Computed values

| compound | case | functional | remark | r(O–N) [angstrom] | wavenumber of the highest harmonic normal mode of the defect in a frozen host [cm⁻¹] | Bader charge of that O [e] | Bader charge of that N [e] |
|---|---|---|---|---|---|---|---|
| nitrogen incorporated in place of oxygen in an amorphous oxide of In, Ga and Zn in the atomic ratio 2:2:1 | charge +1, as N bonded to an O, with O bonded to Zn at 1.96 Å, In at 2.24 Å, In at 2.27 Å, and N bonded to Ga at 1.88 Å, In at 2.12 Å | r2SCAN meta-GGA | a learned potential made the glass | 1.579 | 754 | -0.92 | -0.87 |
| N-doped amorphous Ga-Zn-O (one N_O, Ga:Zn = 1:1) | charge +1, as N bonded to an O, with O bonded to Ga at 1.93 Å, Ga at 1.95 Å, Zn at 2.49 Å, and N bonded to Ga at 1.90 Å, Zn at 1.97 Å, Zn at 2.07 Å | r2SCAN meta-GGA | a learned potential made the glass | 1.530 | 778 | -0.93 | -0.90 |
| N-doped amorphous In-Zn-O (one N_O, In:Zn = 1:1) | charge +1, as N bonded to an O, with O bonded to In at 2.13 Å, In at 2.20 Å, In at 2.29 Å, and N bonded to In at 2.08 Å, In at 2.19 Å, In at 2.21 Å | r2SCAN meta-GGA | a learned potential made the glass | 1.568 | 762 | -0.92 | -0.92 |
| N on O's site in amorphous In-Ga oxide (In:Ga = 1:2) | charge +1, as N bonded to an O, with O bonded to Ga at 1.95 Å, In at 2.09 Å, and N bonded to Ga at 1.88 Å, Ga at 1.88 Å, In at 2.48 Å | r2SCAN meta-GGA | a learned potential made the glass | 1.514 | 845 | -0.89 | -0.97 |
| nitrogen incorporated in place of oxygen in an amorphous oxide of In, Ga and Zn in the atomic ratio 1:2:1 | charge +1, as N bonded to an O, with O bonded to Ga at 1.88 Å, Zn at 2.28 Å, and N bonded to Zn at 1.93 Å, Ga at 1.93 Å, Ga at 1.95 Å | r2SCAN meta-GGA | a learned potential made the glass | 1.505 | 828 | -0.90 | -0.92 |
| N-doped amorphous In-Zn-O (one N_O, In:Zn = 5:1) | charge +1, as N bonded to an O, with O bonded to In at 2.22 Å, In at 2.45 Å, and N bonded to Zn at 1.91 Å, Zn at 1.97 Å, In at 2.11 Å | r2SCAN meta-GGA | a learned potential made the glass | 1.517 | 764 | -0.86 | -0.88 |
| low-density amorphous InGaZnO4 (5.24 g/cm³) with one O atom replaced by N | charge +1, as N bonded to an O, with O bonded to Ga at 2.06 Å, In at 2.14 Å, and N bonded to Zn at 1.96 Å, Zn at 2.02 Å, In at 2.20 Å | r2SCAN meta-GGA | a learned potential made the glass | 1.543 | 714 | -0.90 | -0.82 |
| N on O's site in amorphous Ga-Zn oxide (Ga:Zn = 2:1) | charge +1, as N bonded to an O, with O bonded to Ga at 1.87 Å, and N bonded to Ga at 1.94 Å, Ga at 1.96 Å, Zn at 1.96 Å | r2SCAN meta-GGA | a learned potential made the glass | 1.506 | 833 | -0.87 | -0.93 |
| N-doped amorphous In-Zn-O (one N_O, In:Zn = 1:5) | charge +1, as N bonded to an O, with O bonded to Zn at 1.93 Å, In at 2.24 Å, and N bonded to Zn at 1.94 Å, Zn at 1.95 Å, Zn at 1.96 Å | r2SCAN meta-GGA | a learned potential made the glass | 1.515 | 787 | -0.86 | -0.87 |
| N-doped amorphous In-Zn-O (one N_O, In:Zn = 1:3) | charge +1, as N bonded to an O, with O bonded to Zn at 2.01 Å, Zn at 2.17 Å, In at 2.20 Å, and N bonded to Zn at 1.96 Å, Zn at 2.00 Å, Zn at 2.02 Å | r2SCAN meta-GGA | a learned potential made the glass | 1.555 | 729 | -0.92 | -0.86 |
| N-doped amorphous In-Ga-O (one N_O, In:Ga = 2:1) | charge +1, as N bonded to an O, with O bonded to In at 2.16 Å, In at 2.26 Å, In at 2.27 Å, and N bonded to Ga at 1.92 Å, In at 2.13 Å, In at 2.22 Å | r2SCAN meta-GGA | a learned potential made the glass | 1.584 | 735 | -0.91 | -0.94 |
| N on O's site in amorphous In-Ga oxide (In:Ga = 3:1) | charge +1, as N bonded to an O, with O bonded to Ga at 1.93 Å, In at 2.19 Å, and N bonded to Ga at 1.92 Å, In at 2.24 Å, In at 2.40 Å | r2SCAN meta-GGA | a learned potential made the glass | 1.516 | 790 | -0.91 | -0.89 |